Calculated properties

reaction Rh(hfac)(CO)2(g) + 7 H2O(g) → Rh(s) + CF3CHO(g) + 5 CO2(g) + 11/2 H2(g) + 3 HF(g), hfac: hexafluoroacetylacetonate
functional: RPBE//rev-vdW-DF2
remark: this method missed its lab check, putting depositions too far uphill
reaction energy (electronic): -0.12 eV
reaction free energy at 200 °C with each gas at 1 bar: -5.11 eV
reaction free energy at 300 °C with each gas at 1 bar: -5.91 eV
reaction free energy at 400 °C with each gas at 1 bar: -6.73 eV

interstitial O at the Si-terminated NiSi2(111)/Si-terminated 3C-SiC(111) coincidence interface, 1 solute per 1.13 nm², 9:13 surface unit cell match, twist angle 13.9°, SiC strain 2.9% and 2.9%
functional: PBEsol
remark: the same calculation in r2SCAN missed its lab check; an idealized interface, with no sites tried inside the SiC; the conductor would break within itself first
ΔW_sep per solute atom (Rice-Wang), solute on the NiSi2 fracture surface, negative for embrittlement: 0.60 eV

surface-hydroxylated m-HfO2(-111) (2.3 OH_t and 2.3 OH_br per nm²), O atom (in CH3O3S; bonded to S, and to Hf of the surface; one of 2 alike) of reacted MeSO3H (split into CH3O3S (on Hf) and H (on O)), coverage = 0.76/nm2
functional: r2SCAN ΔSCF on r2SCAN+rVV10 geometries
remark: not checked against measurements; other products may be lower
O 1s CLS w.r.t. the S-bound O site of gas-phase MsOH: -1.47 eV
initial-state part of the O 1s shift (relative to O bonded to S in gaseous MeSO3H): 0.20 eV
final-state (screening) part of the O 1s shift (relative to O bonded to S in gaseous MeSO3H): -1.67 eV

gaseous GeCl2I2, name: dichlorodiiodogermane
functional: ωB97M-V//ωB97X-D3(BJ)
remark: not checked against measurements; probably a little low, as the bonds to iodine come out too short
EA_v: 1.34 eV
anion vertical detachment energy: 3.36 eV

Cu in Fm-3m, solute Mn on the (100) surface, unreconstructed, with the step along [011], on the vicinal (9 -1 1) surface with terraces 11.4 Å wide, one Mn per 7.6 Å of step, with Mn in place of a step-edge Cu atom
functional: r2SCAN+rVV10 on rescaled PBEsol geometries
Mn magnetic moment: 4.3 μ_B

wurtzite AlN in No. 186, interstitial C (C_{i}), charge -2, Cs symmetry, local vibrational mode: the highest of 2
functional: RPBE at r2SCAN's lattice
harmonic vibrational frequency: 1137 cm-1

amorphous InGaZnO4, In atom (neighbours O at 2.09, 2.17, 2.17, 2.23 and 2.53 Å; H at 1.86 Å; nearest metal Zn at 3.01 Å; 1.86 Å from the defect) at an O vacancy holding one H (charge +1; as H on metal; the missing O was bonded to 2 In and 1 Zn; nearest metals In at 2.1 Å, In at 2.1 Å, Zn at 2.3 Å, Ga at 2.9 Å and Zn at 3.1 Å)
functional: r2SCAN
remark: such values missed their lab check, which had only other elements; a learned potential made the glass; the structure isn't a minimum in HSE06
C_Q (e²qQ/h) of ¹¹⁵In: 202 MHz
asymmetry parameter η of the electric field gradient tensor: 0.78

pair of neutral Ar and Tc atoms in vacuum, spin treatment: unrestricted, state: lowest found
functional: scalar-relativistic r2SCAN
2M_S at R = 1.2 Å: 3
2M_S at R = 1.3 Å: 3
2M_S at R = 1.4 Å: 3
2M_S at R = 1.5 Å: 3
2M_S at R = 1.6 Å: 3
2M_S at R = 1.8 Å: 3